Calculated properties

crystal  case  functional  remark  result
thermal ALD of Ti5Si3 on Si/Ti-terminated Ti5Si3(0001) from TiCpCl3, then Si2Cl6, then H2  doses: 10 Pa for 2 s then 100 Pa for 10 s then 100 Pa for 10 s, with 5 s purges  a mean-field microkinetic model on RPBE//rev-vdW-DF2 (worse than guessing on published processes)  this model missed its lab check; the model has no sink for the precursor's carbon, so any that stays limits growth; some by-products' volatility is assumed; no growth of Ti5Si3; that may be false, as this functional puts deposition too far uphill  net per-cycle Si growth at 100 °C 0.00 atoms/nm²; net per-cycle Ti growth at 100 °C 0.00 atoms/nm²; net per-cycle Si growth at 200 °C 0.0067 atoms/nm²; net per-cycle Ti growth at 200 °C 0.00 atoms/nm²; net per-cycle Si growth at 300 °C -0.0050 atoms/nm²; net per-cycle Ti growth at 300 °C -0.0093 atoms/nm²
thermal ALD of TiSi2 on Si/Ti-terminated C54-TiSi2(131) (axes a < b < c) from TiCpCl3, then SiCl4, then H2  doses: 10 Pa for 2 s then 100 Pa for 10 s then 100 Pa for 10 s, with 5 s purges  a mean-field microkinetic model on rev-vdW-DF2 (worse than guessing on published processes)  this model missed its lab check; the model has no sink for the precursor's carbon, so any that stays limits growth; some by-products' volatility is assumed; no growth of TiSi2, with solid SiC favoured; that may be false, as this functional puts deposition too far uphill  net per-cycle Si growth at 200 °C 0.00 atoms/nm²; net per-cycle Ti growth at 200 °C 0.00 atoms/nm²; net per-cycle Si growth at 300 °C 0.00 atoms/nm²; net per-cycle Ti growth at 300 °C 0.00 atoms/nm²